First-principles data

formula; system; method; remark; result
anatase-phase TiO2; (100) film at -0.5% biaxial strain, space group Imma; DFT-PBEsol; not checked against measurements; "strain energy E_strain relative to the zero-stress cell 1.6 meV per formula unit; in-plane stress (σ_xx + σ_yy)/2 (tensile positive) -1.5 GPa"
2×1-reconstructed clean Si(001); "reaction SiH4(g) → SiH3* + H* (dissociative adsorption; SiH3 goes to the Ge atom and H to the Si atom) at neighbouring atoms of two dimers in one row (bare Si and bare Ge), 2.36 nm² cell"; r2SCAN+rVV10; a state with two lone dangling bonds may have a lower, spin-polarized form; ZPE(product) − ZPE(separated reactants) 0.05 eV
the reaction CCC* → C2* + C* on Ru(10-15); -; r2SCAN+rVV10//rev-vdW-DF2; the same calculation in rev-vdW-DF2 missed its lab check; transition-state energy relative to the adsorbed reactant 0.90 eV
gas-phase dissociation VCl3(NHMe) → VCl3 + NHMe; -; B2GP-PLYP-D3(BJ)//ωB97X-D3(BJ); "not checked against measurements; spin-contaminated"; bond dissociation energy at 0 K 2.49 eV
fluorinated β-Ga2O3 (010) surface with an F coverage of 11.6 nm⁻²; ligand transfer F* + SiBr4 → Br* + SiFBr3, which hands Br to a top Ga atom (originally bonded to 3 F and 2 O), 1.37 nm² cell; ωB97M-V//r2SCAN+rVV10; "not checked against measurements; the surface is metastable, as it has a lower form"; "binding energy of the reactant on the surface before reaction (negative if bound) -0.86 eV; ΔE (separated reactants → separated products) -0.95 eV; reaction energy from the separated reactants to the adsorbed products, before desorption -1.63 eV; energy change on desorption of the gaseous product 0.69 eV; ΔE_r between separated reactants and separated products, surface in its lowest-lying structure found -1.12 eV"
the reaction MoO2Cl* → MoOCl* + O* on Si-terminated tetragonal MoSi2(112); -; harmonic transition-state theory on r2SCAN+rVV10//rev-vdW-DF2; "the same calculation in rev-vdW-DF2 missed its lab check on barriers; the surface itself rearranges; the saddle has no imaginary mode on a rigid slab"; "log10(k_1/s⁻¹), forward step, T = 200 °C 1.4; log10(k_1/s⁻¹), forward step, T = 300 °C 3.4; log10(k_1/s⁻¹), forward step, T = 400 °C 4.7"
gaseous Ti(MeCp)F3⁺; doublet, cation of: trifluoro(methylcyclopentadienyl)titanium; ωB97X-D3(BJ); -; "minimum Hirshfeld spin population on any F atom 0.01; highest fluorine atomic spin population (Hirshfeld) 0.04"
saddle point for the gas-phase NbI5 + N2H4 → Nb(NH2NH)I4 + HI protonolysis reaction; singlet path, step 1 of 2; ωB97X-D3(BJ); -; "Nb–I distance (bond broken in the reaction) 3.90 Å; Mayer bond order (MBO) of the Nb–I bond cleaved during the reaction 0.19; H–N distance (bond broken in the reaction) 1.05 Å; Mayer bond order (MBO) of the H–N bond cleaved during the reaction 0.81; Nb-N internuclear distance for the bond formed in going from reactants to products 2.18 Å; Mayer bond order of the Nb–N bond formed in the reaction 1.20"